ScAu7Zn5 (space group Imm2) by r²SCAN => ε2 at 3 eV excluding the intraband (Drude) term 11, ε2 at 5 eV excluding the intraband (Drude) term 4.9
triclinic Cu3Au3Zn8 (space group P-1, #2) by r²SCAN => mean atomic volume 15.0 A^3/atom
tetragonal Cd4BeTe5 (space group I-4, #82) by r2SCAN+rVV10 => 4d orbital population per Cd atom (occupied states) 10, mean energy of the filled cadmium 4d states measured from the valence band edge -8.34 eV, 5s orbital population per Te atom (occupied states) 1.8, mean energy of the filled tellurium 5s states measured from the valence band edge -10.85 eV, 5p orbital population per Te atom (occupied states) 4.9, mean energy of the filled tellurium 5p states measured from the valence band edge -2.12 eV
orthorhombic CaCoGe3 (space group Cmmm, #65) by r²SCAN => 3d orbital population per Co atom (occupied states) 8.0, band center ε_3d − EF of occupied Co states -1.78 eV, 4s orbital population per Ge atom (occupied states) 1.5, band center ε_4s − EF of occupied Ge states -8.69 eV, 4p orbital population per Ge atom (occupied states) 3.0, band center ε_4p − EF of occupied Ge states -3.18 eV
monoclinic C16H14N2OS2 (space group C2, #5) by HSE => theoretical electronic band gap 2.72 eV
orthorhombic Mg8Au2Ge (space group Immm, #71) by r²SCAN => ħω_p 4.78 eV, vF,rms 7.68 ×10⁵ m/s, product of electrical resistivity ρ and carrier mean free path λ 18.0 ×10⁻¹⁶ Ω m², ωp,min 4.42 eV, largest intraband plasma frequency 5.30 eV, ρ0λ along the best axis 15.0 ×10⁻¹⁶ Ω m²
HgTiTeO6 (space group P-31c) by r²SCAN => nearest-neighbour bond length d(Te–O) 1.93 angstrom, nearest-neighbour bond length d(Ti–O) 1.97 angstrom, nearest-neighbour bond length d(Hg–O) 2.39 angstrom
orthorhombic YbFe6Ga6 (space group Immm, #71) by r²SCAN => N(EF) including spin-orbit coupling 0.83 per eV per atom
C4H7NO6P2S2 (space group P-1) by r2SCAN+rVV10 => electron density-of-states effective mass 6.3 m₀, effective density of states in the conduction band at 300 K 4e+20 cm^-3, energy difference between the first and second conduction bands 0.13 eV, hole effective mass 6.7 m₀, DOS effective mass m*_DOS (holes) 5.2 m₀, effective density of states in the valence band at 300 K 3e+20 cm^-3
RuZnSi4 (space group I4/mcm) by r²SCAN => reflectivity for light of wavelength 450 nm 51 %, reflectivity for light of wavelength 550 nm 57 %, reflectivity for light of wavelength 633 nm 56 %, reflectivity for light of wavelength 650 nm 55 %
hexagonal Sr2Zn3Al (space group P-6m2, #187) by r²SCAN => second-order elastic constant C11 79.6 GPa, second-order elastic constant C12 30.0 GPa, second-order elastic constant C13 29.6 GPa, second-order elastic constant C33 40.6 GPa, second-order elastic constant C44 24.4 GPa
monoclinic Ba3Rh4In2 (space group C2/m, #12) by r²SCAN => Ba-5d N(EF) per eV per Ba atom 0.26, Rh-4d N(EF) per eV per Rh atom 0.65, In-5s N(EF) per eV per In atom 0.032, In-5p N(EF) per eV per In atom 0.44
trigonal KSrPuCl6 (space group P-31c, #163) by r2SCAN+rVV10 => electron density-of-states effective mass 21 m₀, effective density of states in the conduction band at 300 K 2.3e+21 cm^-3, CB1–CB2 separation within the CBM spin channel 0.00 eV, separation between Ec↑ and Ec↓ 1.65 eV, DOS effective mass m*_DOS (holes) 24 m₀, effective density of states in the valence band at 300 K 3e+21 cm^-3
Sr2ScVO6 (space group Fm-3m) by r²SCAN => effective mass of electrons 1.00 m₀
monoclinic Mg2Au4Ga (space group C2/m, #12) by r²SCAN => absorption cross section per unit volume of a small sphere in water from 400 to 700 nm 13 μm²/μm³, absorption cross section per unit volume of a small sphere in water from 700 to 1350 nm 3.3 μm²/μm³
monoclinic Ba6Au3P (space group P21/c, #14) by r²SCAN => heat of formation -0.74 eV per atom